Relaxed structures from a DFT study of Co(iPr-amd)2 adsorbed on Si-terminated CoSi2(111) precovered with 5.4 Cl per nm²

They can include metastable forms and reference structures, such as a clean host or a free molecule. Learned potentials proposed many of the starting structures, and made any amorphous part.

A slab (C16Cl8Co49H34N4Si96, net moment 1.9 μB), relaxed in rev-vdW-DF2 with the first 72 atoms held:
207
Lattice="13.1029 0 0 -6.5515 11.3475 0 0 0 32.5" pbc="T T F"
Si 4.368 0 6
Si 10.919 0 6
Si 1.092 1.891 6
Si 7.643 1.891 6
Si -2.184 3.783 6
Si 4.368 3.783 6
Si 1.092 5.674 6
Si 7.643 5.674 6
Si -2.184 7.565 6
Si 4.368 7.565 6
Si -5.46 9.456 6
Si 1.092 9.456 6
Co 2.184 0 6.772
Co 8.735 0 6.772
Co -1.092 1.891 6.772
Co 5.46 1.891 6.772
Co 2.184 3.783 6.772
Co 8.735 3.783 6.772
Co -1.092 5.674 6.772
Co 5.459 5.674 6.772
Co -4.368 7.565 6.772
Co 2.184 7.565 6.772
Co -1.092 9.456 6.772
Co 5.459 9.456 6.772
Si 0 0 7.544
Si 6.551 0 7.544
Si 3.276 1.891 7.544
Si 9.827 1.891 7.544
Si 0 3.783 7.544
Si 6.551 3.783 7.544
Si -3.276 5.674 7.544
Si 3.276 5.674 7.544
Si 0 7.565 7.544
Si 6.551 7.565 7.544
Si -3.276 9.456 7.544
Si 3.276 9.456 7.544
Si 2.184 0 9.088
Si 8.735 0 9.088
Si -1.092 1.891 9.088
Si 5.46 1.891 9.088
Si 2.184 3.783 9.088
Si 8.735 3.783 9.088
Si -1.092 5.674 9.088
Si 5.459 5.674 9.088
Si -4.368 7.565 9.088
Si 2.184 7.565 9.088
Si -1.092 9.456 9.088
Si 5.459 9.456 9.088
Co 0 0 9.861
Co 6.551 0 9.861
Co 3.276 1.891 9.861
Co 9.827 1.891 9.861
Co 0 3.783 9.861
Co 6.551 3.783 9.861
Co -3.276 5.674 9.861
Co 3.276 5.674 9.861
Co 0 7.565 9.861
Co 6.551 7.565 9.861
Co -3.276 9.456 9.861
Co 3.276 9.456 9.861
Si 4.368 0 10.633
Si 10.919 0 10.633
Si 1.092 1.891 10.633
Si 7.643 1.891 10.633
Si -2.184 3.783 10.633
Si 4.368 3.783 10.633
Si 1.092 5.674 10.633
Si 7.643 5.674 10.633
Si -2.184 7.565 10.633
Si 4.368 7.565 10.633
Si -5.46 9.456 10.633
Si 1.092 9.456 10.633
Si 3.263 1.891 12.17
Si 9.826 1.898 12.166
Si 0.005 3.798 12.171
Si 6.54 3.78 12.167
Si 9.838 5.62 12.194
Si 3.288 5.704 12.184
Si 6.542 7.548 12.174
Si 0.005 7.57 12.161
Si 3.276 9.446 12.179
Si -3.277 9.46 12.16
Si -0.024 11.334 12.171
Si 6.549 11.342 12.159
Co 10.914 0.011 12.905
Co 1.079 1.893 12.925
Co 7.64 1.883 12.947
Co -2.181 7.548 12.927
Co -5.458 9.455 12.922
Co 4.328 0 13.006
Co -2.15 3.736 13.038
Co 4.362 3.797 12.955
Co 7.63 5.647 12.988
Co 1.098 5.714 12.964
Co 4.386 7.586 13.005
Co 1.095 9.444 12.983
Si 5.454 1.899 13.611
Si 2.176 3.797 13.644
Si 8.737 7.552 13.58
Si -1.101 9.443 13.604
Si 2.144 0.005 13.745
Si 8.735 3.763 13.675
Si -1.092 5.673 13.684
Si 5.472 9.483 13.707
Si 2.17 11.34 13.655
Si -1.065 1.843 13.752
Si 5.449 5.677 13.757
Si 2.208 7.581 13.763
Si 10.862 0.035 15.146
Si 1.049 1.902 15.206
Si -2.177 7.48 15.244
Si 7.664 9.394 15.2
Si 7.603 1.854 15.263
Si 4.259 3.803 15.26
Si 7.608 5.592 15.323
Si 1.065 5.73 15.263
Si 4.437 7.683 15.315
Si 1.076 9.432 15.317
Si 4.158 0 15.353
Si 11.043 3.557 15.378
Co 5.348 1.887 15.832
Co 8.723 7.491 15.813
Co -1.192 9.445 15.82
Co 8.821 3.665 15.941
Co 2.035 3.782 15.913
Co 2.161 11.342 15.941
Co -1.079 5.558 15.984
Co 5.438 5.696 16.071
Co 2.254 7.591 16.09
Co 5.605 9.746 16.052
Co -4.702 11.336 16.137
Co 12.201 1.483 16.243
Si 9.84 5.606 16.494
Si -0.062 11.337 16.546
Si 6.565 3.708 16.568
Si 3.165 5.58 16.587
Si -0.05 7.544 16.635
Si -3.394 9.433 16.63
Si 3.422 9.596 16.643
Si 3.129 1.899 16.673
Si 6.569 7.676 16.678
Si 9.912 1.768 16.788
Si -0.06 3.684 16.927
Si 6.649 11.147 17.674
Cl 4.438 5.556 18.322
Cl 2.972 8.401 18.371
Cl -0.708 11.232 18.543
Co 11.428 1.622 18.577
Cl 3.823 2.337 18.621
Cl 6.945 3.4 18.62
Cl -3.127 8.659 18.585
N -0.484 3.338 18.745
Cl 6.934 7.422 18.748
Cl -0.016 8.085 18.674
H 1.731 4.942 18.937
H -3.903 11.314 18.907
H 1.89 11.311 18.868
H 1.321 2.396 19.128
H -0.346 5.836 19.241
H -2.076 6.142 19.236
H 8.821 5.285 19.257
C -1.506 4.085 19.434
N 6.683 10.772 19.479
H 8.779 1.525 19.623
C 0.713 3.143 19.662
C -1.286 5.529 19.686
N 11.037 0.079 19.829
C 8.605 0.462 19.829
N 10.632 3.341 19.829
C 1.564 4.396 19.876
C -4.061 11.26 19.989
H -4.995 9.335 20.123
C 5.445 10.557 20.05
H 2.55 4.089 20.251
C 8.921 5.187 20.345
C -5.242 10.384 20.343
H 7.689 0.363 20.425
H 2.339 0.929 20.369
H 4.441 8.712 20.351
H -3.144 10.857 20.44
H 1.12 5.079 20.613
H 3.028 10.099 20.583
C 3.215 11.183 20.553
H 8.806 3.091 20.744
C 9.587 3.864 20.748
H 9.46 6.064 20.729
H 7.902 5.213 20.758
H -1.255 5.759 20.762
H -0.357 1.711 20.93
H 6.116 8.676 20.874
C 5.223 9.299 20.855
C 0.298 2.586 21.021
H 1.204 2.297 21.573
H -0.221 3.348 21.62
H 4.886 9.496 21.88
C -5.485 10.538 21.861
C 9.859 0.35 21.994
H 9.854 1.443 22.003
H 0.433 0.058 22.089
C 10.127 3.975 22.183
H -2.301 4.836 22.293
H 7.178 9.657 22.338
H -4.512 10.712 22.342
H 10.766 0.009 22.514
H 10.669 3.078 22.504
H 8.984 0.003 22.564
H 9.281 4.131 22.869
